First-principles data

Cu [Fm3̄m], Ta_Cu–Cl_Cu defect pair, cell with 108 lattice sites, actual separation 2.48 Å, nominal site separation 2.53 Å, 4 mutual host neighbours | r2SCAN (remark: this method missed its lab check on indium's pairs in Cu and Ag; the interaction reaches far, so further shells and periodic images may matter) | binding energy (positive for attraction): 0.035 eV